Crystal; Case; Method; Net spin on the atom (in its Voronoi cell) [electrons]
Si; substitutional C next to substitutional Zn, charge 0, spin 1, about C3v symmetry, nucleus: Si with 4 Si at 2.36 Å, 5.95 Å from the atom with the most spin, mean of 6 alike; DD-PBE0 on HSE06 geometries; 0.016